formula; symmetry; system; functional; result
C12H14N2O3; P-1; -; r2SCAN+rVV10 shifted to the HSE06 gap; "refractive index (589 nm, 48° from c) 1.57; n (λ = 589 nm, E at 51° to a) 2.00; principal refractive index at 589 nm (29° from b) 2.60"
Hf₂ZrSi; Cmcm; -; r2SCAN meta-GGA; "width of the hyperbolic region 0.00 eV; mean ε2 over 800–2500 nm (interband only, no Drude term) 29"
BaSrTi2O6; P4/mmm; -; r2SCAN meta-GGA; crystal density 5.61 g/cm3
LaPtCu4; F-43m; -; r2SCAN meta-GGA; "N(EF) with SOC 0.58 per eV per atom; atomization energy per atom with SOC 4.40 eV atom⁻¹"
Sr₆RhAu₂; P2₁/c; -; r2SCAN meta-GGA; "Rh 4d PDOS per atom integrated over occupied states 9.2; Rh 4d-band center vs. EF (occupied states) -1.81 eV; Au 5d PDOS per atom integrated over occupied states 9.9; Au 5d-band center vs. EF (occupied states) -4.60 eV"
ZnS2O6Cl2; P-3; -; r2SCAN+rVV10; "elastic constant C11 41.6 GPa; elastic constant C12 2.8 GPa; elastic constant C13 4.6 GPa; elastic constant C33 18.7 GPa; elastic constant C44 5.8 GPa; elastic constant C14 -1.6 GPa"
Co4GeAs3; Pm; -; r2SCAN meta-GGA; net magnetization 0.1 μB per atom
Pd₇BiSb₂; I4/mmm; -; r2SCAN meta-GGA; "ε2^inter(0.5 eV) 88; ε2^inter(0.75 eV) 78; ε2^inter(1 eV) 44; ε2^inter(1.25 eV) 27; ε2^inter(1.5 eV) 18; ε2^inter(2 eV) 15"
ZrPtGa; P6̄2m; -; r2SCAN meta-GGA; "Zr 4d PDOS per atom integrated over occupied states 2.9; Zr 4d-band center vs. EF (occupied states) -2.92 eV; Pt 5d PDOS per atom integrated over occupied states 8.8; Pt 5d-band center vs. EF (occupied states) -4.34 eV; Ga 4s PDOS per atom integrated over occupied states 1.2; Ga 4s-band center vs. EF (occupied states) -7.24 eV"
LaCoRuSi2; I-4m2; 99Ru Mössbauer spectrum; r2SCAN meta-GGA; "isomer shift (IS) at the Ru site relative to Ru metal -0.20 mm/s; electric quadrupole interaction parameter eQV_zz for ruthenium 0.03 mm/s; Vzz(Ru) 0.44 ×10²¹ V/m²; EFG asymmetry parameter η at the Ru site 0.00"
Co₆Ge₅; C2/m; -; r2SCAN meta-GGA; "saturation magnetic polarisation Js 0.23 T; Fermi-level spin polarization -8 %"
Ta₆PtSn; Pm3̄; -; r2SCAN meta-GGA; "average Bader volume of Ta 16.5 Å³; average Bader volume of Pt 23.0 Å³; average Bader volume of Sn 20.8 Å³"
Bi3AsS6; P21/m; -; r2SCAN+rVV10 shifted to the HSE06 gap; "RI (long-wavelength limit) 3.39; electronic contribution to the dielectric constant 11.5; index of refraction at 589 nm 3.98; Δn (long-wavelength limit) 0.424; birefringence at 589 nm 0.765; threshold energy for direct absorption of 1 per micrometer 1.36 eV"
GaAl2N3; Cc; -; r2SCAN meta-GGA; "elastic constant C44 108 GPa; elastic constant C55 108 GPa; elastic constant C66 145 GPa; elastic constant C15 52.8 GPa; elastic constant C25 -52.6 GPa; elastic constant C35 -0.5 GPa"
Ta₁₂MoO₃₃; C2; -; r2SCAN meta-GGA; me* 0.90 mₑ
MgCuIn2; Cmcm; -; r2SCAN meta-GGA; DOS at the Fermi level 0.26 per eV per atom
NiFe₃Sb₂(PO₄)₆; R3; -; r2SCAN+U; heat of formation -2.1 eV atom⁻¹
C₂₈H₂₈Br₂N₂O₁₂; P1̄; -; r2SCAN+rVV10; electron m* (∥ a) 8.1 mₑ
BaScS₂F; P4/mmm; -; r2SCAN meta-GGA; "F 2p PDOS per atom integrated over occupied states 5.6; occupied F 2p band centre relative to the VBM -5.61 eV"
K₃PS₃; P2₁3; -; r2SCAN+rVV10; calculated min. direct gap 3.00 eV
VCr₂Ir₅; Immm; -; r2SCAN meta-GGA; heat of formation -0.4 eV atom⁻¹
BiB₃O₆ (bismuth triborate); Pca2₁; -; r2SCAN meta-GGA; splitting of the top two valence bands 0.00 eV
WTe₂ (tungsten ditelluride); R3m; -; r2SCAN+rVV10; "electron effective mass for density of states calculations 2.3 mₑ; electron effective density of states (Nc) at 300 K 8.5e+19 per cm³; energy distance from the lowest conduction band to the next 0.79 eV; hole eff. mass 1.1 mₑ; hole DOS effective mass 1.4 mₑ; 300 K effective density of valence-band states NV 4e+19 per cm³"
Sr₄Bi₃; I4̄3d; -; r2SCAN+rVV10; DOS at the Fermi level 0.81 per eV per atom
Ca₂SnBi₅; Cmmm; Mössbauer signal from 119Sn nuclei; r2SCAN+rVV10; "Sn Mössbauer shift δ (w.r.t. CaSnO₃ or SnO₂) 2.80 mm/s; electric quadrupole splitting at the tin nucleus -0.82 mm/s; Vzz(Sn) 9.88 ×10²¹ V/m²; EFG asymmetry parameter η at the Sn site 0.04"
HfFePtAl; F4̄3m; -; r2SCAN meta-GGA; "unscreened Drude plasma frequency ħω_p 3.32 eV; energy of the lowest plasmon mode 16.67 eV; total solar absorptance of an opaque surface 50 %; visible light transmittance of a 10 nm film 31 %; mean ε2 over 800–2500 nm (interband only, no Drude term) 30"
Cs₂NpF₆; P3̄m1; -; r2SCAN meta-GGA; cell volume per atom 21 Å³ per atom
CsNaLaCl₅; C2/c; -; r2SCAN+rVV10; "hole effective mass at 14° from the a axis 5.5 mₑ; effective hole mass parallel to b 7.5 mₑ; hole effective mass mh* at 14° from the (001) normal 33 mₑ"
ZrNb₂Mo₂; Cmcm; -; r2SCAN meta-GGA; "width of the hyperbolic region 0.00 eV; mean ε2 over 800–2500 nm (interband only, no Drude term) 41"
LiCo(SO₄)(OH); P2₁/c; -; r2SCAN+U shifted to the HSE06 gap; "threshold energy for direct absorption of 1 per micrometer 4.81 eV; calculated E_onset − Eg 0.02 eV; threshold energy for direct absorption of 10 per micrometer 7.29 eV; optical absorption coefficient for vertical transitions at a wavelength of 589 nm 0.00 per μm; η_max of an ideal 0.5 μm thick solar cell (direct transitions only) 0.0 %"
ZnIn2Se4; I-4; -; r2SCAN+rVV10; "linear pressure coefficient of Eg 20.1 meV/GPa; calculated ∂Eg/∂(ln V) -0.77 eV; calculated direct-gap volume deformation potential aV -0.77 eV; K 38.5 GPa"
UH₄C₈O₆; P1̄; -; r2SCAN+rVV10; net magnetization 0.0 μB per atom